First-principles data

Compound, Space group, System, Theory, Remark, Result
rutile GeO2, -, "arsenic hopping between interstitial positions, path: the lowest for long-range travel along one line, charge +3", r²SCAN, not checked against measurements, migration barrier 1.91 eV
gas-phase dissociative electron attachment e⁻ + Rh(MeCp)(CO) → Rh(CO)⁻ + MeCp, -, -, r2SCAN-D4//ωB97X-D3(BJ), not checked against measurements; a ground state's spin is unsure, minimum energy thermochemically required for the reaction at 0 K 1.62 eV
the transition state of the gas-phase protolysis RhF6 + HI → RhF5I + HF, -, "quartet path, step 2 of 2", ωB97X-D3(BJ), -, magnitude of the imaginary vibrational frequency 104 cm⁻¹; net charge of the first reactant fragment from Hirshfeld population analysis -0.25 e; sum of atomic spin populations over the first reactant 2.06
monoclinic HfO2, P2_1/c, indium-on-hafnium substitution (In_Hf), r2SCAN with HSE06 band edges + a polaron self-interaction correction, a charge may not be stable; such peaks were too low in GaN; this method missed its lab check on levels, emission peak energy for radiative electron capture in charge state 0 3.68 eV
oxygen vacancy in low-density amorphous InGaZnO4 (4.75 g/cm³), -, mean value over the sites, HISS, a learned potential made the glass; not checked against measurements; in r2SCAN it would probably ionise first at most sites; a larger cell would probably lower r2SCAN's barrier at most sites, "minimum single-hop barrier for vacancy migration, q = 0 1.83 eV"
"Si dangling bond (backed by one Ge, one O and one Si) with added NH2 near the interface of HfO2/SiO2 on Si0.75Ge0.25(001) strained to Si", -, "0.6 Å into Si0.75Ge0.25 from interface 1 (top (001) face of Si0.75Ge0.25, in contact with SiO2)", HSE, "one site in one model; the site was built around H, so may be tight; a lower structure may be missing; not checked against measurements", "passivation reaction energy (negative if exothermic) exchanging atoms with N2 molecules and H2 molecules (Fermi level at mid-gap of Si0.75Ge0.25) -2.38 eV; passivation reaction energy (negative if exothermic) from NH3, releasing 1/2 H2 (Fermi level at mid-gap of Si0.75Ge0.25) -1.27 eV"
wurtzite AlN, P6_3mc, "phosphorus interstitial defect (P_i), q = -1, defect density 1×10²⁰ cm⁻³, without phonon-carrier scattering", r2SCAN + T-matrix and Boltzmann transport, this method missed its lab check on dopants that give free carriers; the defect's scattering is probably a little low, average inverse phonon lifetime due to defects at 2 THz 17 ns⁻¹; average inverse phonon lifetime due to defects at 3 THz 260 ns⁻¹; average inverse phonon lifetime due to defects at 4 THz 160 ns⁻¹; average inverse phonon lifetime due to defects at 6 THz 180 ns⁻¹; average inverse phonon lifetime due to defects at 8 THz 170 ns⁻¹; average inverse phonon lifetime due to defects at 12 THz 170 ns⁻¹
reaction of TiF4 with HCOOH to form Ti(HCOO)F3 and HF in the gas phase, -, -, ωB97X-D3(BJ), -, r_Ti–O (new bond in product 1) 2.01 angstrom; BO_Mayer(Ti–O) of the new bond in product 1 1.11; Hirshfeld partial charge on the Ti atom of the first product 0.75 e; new H–F bond length in the second product 0.93 angstrom; Mayer bond order between the newly bonded H and F atoms in the second product 0.97
"freestanding ZrO2 membrane with (001) faces and 6 cation layers, derived from the monoclinic P21/c polymorph", -, "27 Å² surface cell, 1 HCl added to each of the top and bottom faces", r2SCAN+rVV10, not checked against measurements; sensitive to the arrangement of H, effective coordination number (ECoN) of cation layer 1 from the higher-vacuum-level surface 5.5; effective coordination number (ECoN) of cation layer 2 from the higher-vacuum-level surface 6.7; effective coordination number (ECoN) of cation layer 3 from the higher-vacuum-level surface 6.7; effective coordination number (ECoN) of cation layer 4 from the higher-vacuum-level surface 6.7; effective coordination number (ECoN) of cation layer 5 from the higher-vacuum-level surface 6.7; effective coordination number (ECoN) of cation layer 6 from the higher-vacuum-level surface 5.5
isolated Ne⁰–Lu⁰ atom pair, -, most stable electronic state found within the spin-unrestricted approach, scalar-relativistic MP2, "less sure, as one determinant describes the pair poorly; unlike r2SCAN's", N↑ − N↓ at 0.9 Å separation 3
atomic Al adsorbed on Al-terminated Al3Ta(110), -, -, RPBE//rev-vdW-DF2, the same calculation in rev-vdW-DF2 missed its lab check, E_f vs. bulk Al 0.25 eV
surface reaction [Mo(CH3C(O)CC(CH3)O)(acac)]_ad → [Mo(acac)]_ad + [CH3C(O)CC(CH3)O]_ad on the (110) facet of Mo, -, acac: acetylacetonate, optB88-vdW//rev-vdW-DF2, this method puts whole depositions too far uphill, ΔE of reaction with adsorbates at infinite separation 0.27 eV